formula; space group; case; theory; result
CsGaCl₃; #221; starting from the Pm-3m structure; DFT-LDA; mean density of states in a window of roughly ±0.2 eV centred on EF 0.170 states/eV per atom
ordered Cd₀.₆₂₅Hg₀.₃₇₅S; #156; P3m1 ordering, 25% unlike pairs; r2SCAN meta-GGA; formation energy -0.6 eV per atom